DFT results

We ran HSE06 on y-YDS (001) (terminated by 2 O, with Si beneath, from the bulk band edges) and found that its electron affinity χ is 2.2 eV.
When a randomly mixed alloy of RuSi0.233Zr0.767 (No. 221) is calculated with r2SCAN, the enthalpy of formation is -0.7 eV per atom.
When a silver antisite on the strontium site (Ag_Sr) in AgSrAsO4 (No. 63) is calculated with r2SCAN with HSE06 band edges (remark: further charges may be stable), the (−/0) acceptor level above the valence band is 1.38 eV and the (−/0) acceptor level below the conduction band is 1.74 eV.
When F on O's site in CdGaON (Pca21) (in equilibrium with the phases into which the crystal would decompose) is calculated with r2SCAN with HSE06 band edges, the ΔEf(q = +1) with the Fermi energy at the VBM is -1.27 eV and the ΔEf(q = 0) with the Fermi energy at the VBM is 0.36 eV.
When a palladium antisite on the lithium site (Pd_Li) in PdLi2O2 (No. 71) is calculated with DD-RSH-CAM, the (0/+) donor level above the valence band is 1.84 eV, the (0/+) donor level below the conduction band is 3.00 eV, the (−/0) acceptor level above the valence band is 3.79 eV and the (−/0) acceptor level below the conduction band is 1.06 eV.
When La on Ca's site next to Na on Ca's site in CaF2 (Fm-3m) is calculated with HSE06 (remark: the host may rearrange around La_Ca–Na_Ca(-2); shallow levels aren't counted), the most negative stable charge state is -2 e.
We ran r2SCAN on the B–Fe exchange defect in CuAl2-type diiron boride (charge: 0) and found that its energy cost of swapping two nearby atoms is 3.03 eV.
We ran r2SCAN on Zn3Ho (101) (No. 62) (HoZn-terminated, with Zn beneath) and found that its Zn surface-atom displacement along the outward normal, referenced to the slab center is 0.02 Å and its Ho surface-atom displacement along the outward normal, referenced to the slab center is -0.20 Å.
We ran HSE06 on a germanium–carbon defect pair (Ge_Ga–C_Ga) in wurtzite gallium(III) nitride (remark: shallow levels aren't counted) and found that its most positive stable charge state is 2 e and its most negative stable charge state is 1 e.
We ran DD-RSH-CAM on Cu vacancy in Cu2MgSnSe4 (I-4) (site 2c at 0 0.5 0.25) and found that its (−/0) acceptor level above the valence band is 0.05 eV and its (−/0) acceptor level below the conduction band is 1.30 eV.
When Er on Ba's site in BaZrF6 (Cmme) is calculated with r2SCAN with HSE06 band edges (remark: further charges may be stable; 4f levels left out), the (0/+) donor level above the valence band is 6.60 eV and the (0/+) donor level below the conduction band is 2.12 eV.
When the (100) surface of zinc-blende MnSe (F-43m) (ending in half a plane of Mn over Se) is calculated with r2SCAN, the surface energy per unit area is 0.7 J m-2.